DFT results

| Formula | System | Method | Remark | Result |
|---|---|---|---|---|
| a-InGaZnO4 | In atom (with a share of the trapped electrons; neighbours O at 2.13, 2.13, 2.15 and 2.34 Å; nearest metal In at 2.92 Å; 5.3 Å from the defect) at interstitial H (charge -1; as a hydroxyl; nearest metals Zn at 2.4 Å, Ga at 2.6 Å, In at 2.6 Å, In at 2.9 Å and Zn at 3.2 Å) | LAK ΔSCF on r2SCAN geometries | not checked against measurements; a learned potential made the glass; it may ionize in a larger cell; metals trap two of the electrons, and in HSE06 such forms are almost never as stable as charge +1; includes a lasting rearrangement of the glass; without the cell's charged background, about 0.2 eV higher per unit of positive charge | core-level In 3d binding-energy shift (relative to its element's mean in the defect-free film) -0.21 eV |
| amorphous oxide of In and Zn in the atomic ratio 1:1 | In atom (with a share of the trapped electrons; neighbours O at 2.04, 2.42 and 2.43 Å; H at 2.35 Å; nearest metal In at 2.82 Å; 2.22 Å from the defect) at an O vacancy holding one H (charge -1; as H on metal; the missing O was bonded to 1 In and 3 Zn; nearest metals Zn at 1.8 Å, Zn at 2.1 Å, In at 2.2 Å, Zn at 2.4 Å and Zn at 3.3 Å) | HSE06 ΔSCF on r2SCAN geometries | not checked against measurements; a learned potential made the glass; it may ionize in a larger cell; metals trap two of the electrons, and in HSE06 such forms are almost never as stable as charge +1; without the cell's charged background, about 0.2 eV higher per unit of positive charge | core-level In 3d binding-energy shift (relative to its element's mean in the defect-free film) -0.13 eV |
| amorphous 10:1:1 indium-gallium-zinc oxide | In atom (neighbours O at 2.05, 2.09 and 2.09 Å; H at 1.85 and 2.01 Å; nearest metal In at 3.36 Å; 1.66 Å from the defect) at an O vacancy holding two H (charge 0; as two H on metals; the missing O was bonded to 3 In; nearest metals In at 1.7 Å, In at 2.3 Å, In at 2.3 Å, In at 3.1 Å and In at 3.6 Å) | r2SCAN ΔSCF | not checked against measurements; a learned potential made the glass | core-level In 3d binding-energy shift (relative to its element's mean in the defect-free film) 0.29 eV |
| amorphous oxide of In and Ga in the atomic ratio 1:1 | In atom (with a share of the trapped electrons; neighbours O at 2.10, 2.10 and 2.20 Å; nearest metal Ga at 2.60 Å; 2.92 Å from the defect) at interstitial H (charge -1; as a hydroxyl; nearest metals Ga at 2.5 Å, In at 2.6 Å, In at 2.8 Å, In at 2.9 Å and In at 3.0 Å) | r2SCAN ΔSCF | not checked against measurements; a learned potential made the glass; metals trap two of the electrons, and in HSE06 such forms are almost never as stable as charge +1; includes a lasting rearrangement of the glass; without the cell's charged background, about 0.2 eV higher per unit of positive charge | core-level In 3d binding-energy shift (relative to its element's mean in the defect-free film) -0.58 eV |
| cubic indium oxide | O_i–Ga_In, charge 0, on the In site with 6 O at 2.13 to 2.23 Å, atom: In with 7 O at 2.15 to 2.27 Å, 2.3 Å from the defect | PBEsol ΔSCF on r2SCAN geometries | such values missed their lab check, which had only other elements | core-level In 3d binding-energy shift (relative to the same site in the perfect crystal) 0.00 eV; core-level In 3d binding-energy shift (relative to the mean over In's sites in the perfect crystal) 0.02 eV |
| amorphous 4:2:3 indium-gallium-zinc oxide | In atom (with a share of the trapped electrons; neighbours O at 2.11, 2.13, 2.14, 2.22 and 2.39 Å; nearest metal In at 2.99 Å; 2.27 Å from the defect) at an O vacancy (charge 0; the missing O was bonded to 3 In and 1 Zn; nearest metals In at 1.9 Å, In at 2.2 Å, Zn at 2.3 Å, In at 2.3 Å and Zn at 3.2 Å) | HSE06 ΔSCF on r2SCAN geometries | not checked against measurements; a learned potential made the glass; it may ionize in a larger cell | core-level In 3d binding-energy shift (relative to its element's mean in the defect-free film) -0.39 eV |
| amorphous oxide of In and Ga in the atomic ratio 3:1 | In atom (neighbours O at 2.17, 2.17, 2.23, 2.24, 2.27 and 2.62 Å; H at 2.00 Å; nearest metal In at 3.29 Å; 2.0 Å from the defect) at an O vacancy holding one H (charge +1; as H on metal; the missing O was bonded to 3 In; nearest metals In at 2.0 Å, In at 2.1 Å, In at 2.2 Å, In at 3.7 Å and In at 3.7 Å) | HSE06 ΔSCF on r2SCAN geometries | not checked against measurements; a learned potential made the glass; without the cell's charged background, about 0.2 eV higher per unit of positive charge | core-level In 3d binding-energy shift (relative to its element's mean in the defect-free film) 0.30 eV |
| amorphous In-Ga oxide (In:Ga = 2:1) | In atom (neighbours O at 2.02, 2.09, 2.10, 2.19 and 2.29 Å; nearest metal In at 3.22 Å; 2.44 Å from the defect) at an O vacancy (charge +2; the missing O was bonded to 1 In and 2 Ga; nearest metals Ga at 2.1 Å, In at 2.4 Å, Ga at 2.6 Å, In at 3.3 Å and In at 3.3 Å) | LAK ΔSCF on r2SCAN geometries | not checked against measurements; a learned potential made the glass; without the cell's charged background, about 0.2 eV higher per unit of positive charge | core-level In 3d binding-energy shift (relative to its element's mean in the defect-free film) 0.08 eV |
| amorphous In-Zn oxide (In:Zn = 5:1) | In atom (neighbours O at 2.12, 2.15, 2.20, 2.21 and 2.30 Å; nearest metal In at 3.16 Å; 3.34 Å from the defect) at an O vacancy (charge +2; the missing O was bonded to 3 In; nearest metals In at 2.0 Å, In at 2.3 Å, In at 2.7 Å, In at 3.2 Å and In at 3.3 Å) | r2SCAN ΔSCF | not checked against measurements; a learned potential made the glass; without the cell's charged background, about 0.2 eV higher per unit of positive charge | core-level In 3d binding-energy shift (relative to its element's mean in the defect-free film) 0.52 eV |
| amorphous 2:2:1 indium-gallium-zinc oxide | In atom (neighbours O at 2.10, 2.14, 2.15 and 2.18 Å; H at 1.98 Å; nearest metal Ga at 3.21 Å; 1.98 Å from the defect) at interstitial H (charge -1; as H on metal; nearest metals In at 2.0 Å, Ga at 2.1 Å, In at 2.2 Å, Ga at 2.6 Å and Ga at 3.0 Å) | HSE06 ΔSCF on r2SCAN geometries | not checked against measurements; a learned potential made the glass; usually not the lowest form at this charge; without the cell's charged background, about 0.2 eV higher per unit of positive charge | core-level In 3d binding-energy shift (relative to its element's mean in the defect-free film) -0.18 eV |
| amorphous 2:1:1 indium-gallium-zinc oxide | In atom (with a share of the trapped electrons; neighbours O at 2.11, 2.20, 2.28 and 2.28 Å; nearest metal In at 2.91 Å; 2.24 Å from the defect) at an O vacancy (charge 0; the missing O was bonded to 4 In; nearest metals In at 1.9 Å, In at 2.2 Å, In at 2.6 Å, In at 2.7 Å and Zn at 3.2 Å) | r2SCAN ΔSCF | not checked against measurements; a learned potential made the glass | core-level In 3d binding-energy shift (relative to its element's mean in the defect-free film) -0.60 eV |